First-principles data

tetragonal HgCu2Cl4 [I-42m, tetragonal] | DFT-PBEsol | formation energy -0.52 eV/atom